DFT results

## a-Ta19.3Si6.9Hf3.9O69.9
r2SCAN+rVV10 results
remark: a learned potential made the glass; this method failed its lab check; its conductivities tend to be low
Allen-Feldman thermal conductivity (100 K): 0.324 W/(m K)
Allen-Feldman thermal conductivity (150 K): 0.431 W/(m K)
Allen-Feldman thermal conductivity (200 K): 0.509 W/(m K)
Allen-Feldman thermal conductivity (250 K): 0.568 W/(m K)
Allen-Feldman thermal conductivity (400 K): 0.677 W/(m K)
Allen-Feldman thermal conductivity (500 K): 0.716 W/(m K)

## amorphous silver-germanium-selenium-sulfur (11 at.% Ag, 20 at.% Ge, 47 at.% Se and 22 at.% S)
r2SCAN+rVV10 results
remark: a learned potential made the glass; this method failed its lab check; its conductivities tend to be low
Allen-Feldman thermal conductivity (600 K): 0.162 W/(m K)

## amorphous Si48N47H5 at 2.860 g/cm³
r2SCAN+rVV10 results
remark: a learned potential made the glass; this method failed its lab check; its conductivities tend to be low
Allen-Feldman thermal conductivity (100 K): 0.479 W/(m K)
Allen-Feldman thermal conductivity (150 K): 0.757 W/(m K)
Allen-Feldman thermal conductivity (200 K): 0.962 W/(m K)
Allen-Feldman thermal conductivity (250 K): 1.11 W/(m K)
Allen-Feldman thermal conductivity (400 K): 1.37 W/(m K)
Allen-Feldman thermal conductivity (500 K): 1.45 W/(m K)

## amorphous Si oxynitride with 85% N
r2SCAN+rVV10 results
remark: a learned potential made the glass; this method failed its lab check; its conductivities tend to be low
Allen-Feldman thermal conductivity (600 K): 1.78 W/(m K)

## a-Ta23.6Si3.6La2.7O70.1
r2SCAN+rVV10 results
remark: a learned potential made the glass; this method failed its lab check; its conductivities tend to be low
Allen-Feldman thermal conductivity (100 K): 0.349 W/(m K)
Allen-Feldman thermal conductivity (150 K): 0.464 W/(m K)
Allen-Feldman thermal conductivity (200 K): 0.546 W/(m K)
Allen-Feldman thermal conductivity (250 K): 0.606 W/(m K)
Allen-Feldman thermal conductivity (400 K): 0.712 W/(m K)
Allen-Feldman thermal conductivity (500 K): 0.748 W/(m K)

## amorphous gallium-silicon-tellurium-selenium (19 at.% Ga, 11 at.% Si, 51 at.% Te and 19 at.% Se)
r2SCAN+rVV10 results
remark: a learned potential made the glass; this method failed its lab check; its conductivities tend to be low
Allen-Feldman thermal conductivity (600 K): 0.121 W/(m K)

## amorphous Ge35Sb26Se39
r2SCAN+rVV10 results
remark: a learned potential made the glass; this method failed its lab check; its conductivities tend to be low
Allen-Feldman thermal conductivity (100 K): 0.165 W/(m K)
Allen-Feldman thermal conductivity (150 K): 0.174 W/(m K)
Allen-Feldman thermal conductivity (200 K): 0.178 W/(m K)
Allen-Feldman thermal conductivity (250 K): 0.180 W/(m K)
Allen-Feldman thermal conductivity (400 K): 0.182 W/(m K)
Allen-Feldman thermal conductivity (500 K): 0.183 W/(m K)

## amorphous Hf62Zr38 oxide
r2SCAN+rVV10 results
remark: a learned potential made the glass; this method failed its lab check; its conductivities tend to be low
Allen-Feldman thermal conductivity (600 K): 1.05 W/(m K)

## a-Ca20Si20O60
r2SCAN+rVV10 results
remark: a learned potential made the glass; this method failed its lab check; its conductivities tend to be low
Allen-Feldman thermal conductivity (600 K): 0.942 W/(m K)

## amorphous In84Si10Sn6 oxide
r2SCAN+rVV10 results
remark: a learned potential made the glass; this method failed its lab check; its conductivities tend to be low
Allen-Feldman thermal conductivity (100 K): 0.425 W/(m K)
Allen-Feldman thermal conductivity (150 K): 0.551 W/(m K)
Allen-Feldman thermal conductivity (200 K): 0.636 W/(m K)
Allen-Feldman thermal conductivity (250 K): 0.693 W/(m K)
Allen-Feldman thermal conductivity (400 K): 0.780 W/(m K)
Allen-Feldman thermal conductivity (500 K): 0.805 W/(m K)

## a-Al31.2Ta2.7Hf2.3La2.3O61.5
r2SCAN+rVV10 results
remark: a learned potential made the glass; this method failed its lab check; its conductivities tend to be low
Allen-Feldman thermal conductivity (100 K): 0.436 W/(m K)
Allen-Feldman thermal conductivity (150 K): 0.687 W/(m K)
Allen-Feldman thermal conductivity (200 K): 0.884 W/(m K)
Allen-Feldman thermal conductivity (250 K): 1.03 W/(m K)
Allen-Feldman thermal conductivity (400 K): 1.28 W/(m K)
Allen-Feldman thermal conductivity (500 K): 1.36 W/(m K)

## a-Si0.545N0.455:H (23 at.% H, 2.465 g/cm3)
r2SCAN+rVV10 results
remark: a learned potential made the glass; this method failed its lab check; its conductivities tend to be low
Allen-Feldman thermal conductivity (600 K): 1.10 W/(m K)

## a-Al21Si12.7Y3.7O62.5
r2SCAN+rVV10 results
remark: a learned potential made the glass; this method failed its lab check; its conductivities tend to be low
Allen-Feldman thermal conductivity (100 K): 0.463 W/(m K)
Allen-Feldman thermal conductivity (150 K): 0.683 W/(m K)
Allen-Feldman thermal conductivity (200 K): 0.844 W/(m K)
Allen-Feldman thermal conductivity (250 K): 0.961 W/(m K)
Allen-Feldman thermal conductivity (400 K): 1.16 W/(m K)
Allen-Feldman thermal conductivity (500 K): 1.23 W/(m K)

## a-C:H (16 at.% H, 2.822 g/cm3)
r2SCAN+rVV10 results
remark: a learned potential made the glass; the glass is under strong stress; this method failed its lab check; its conductivities tend to be low
Allen-Feldman thermal conductivity (600 K): 3.08 W/(m K)

## amorphous germanium-arsenic-tellurium (32 at.% Ge, 24 at.% As and 44 at.% Te)
r2SCAN+rVV10 results
remark: a learned potential made the glass; this method failed its lab check; its conductivities tend to be low
Allen-Feldman thermal conductivity (100 K): 0.139 W/(m K)
Allen-Feldman thermal conductivity (150 K): 0.145 W/(m K)
Allen-Feldman thermal conductivity (200 K): 0.148 W/(m K)
Allen-Feldman thermal conductivity (250 K): 0.149 W/(m K)
Allen-Feldman thermal conductivity (400 K): 0.151 W/(m K)
Allen-Feldman thermal conductivity (500 K): 0.151 W/(m K)

## a-Hf21.5La10.4Ta2.8O65.4
r2SCAN+rVV10 results
remark: a learned potential made the glass; this method failed its lab check; its conductivities tend to be low
Allen-Feldman thermal conductivity (600 K): 0.884 W/(m K)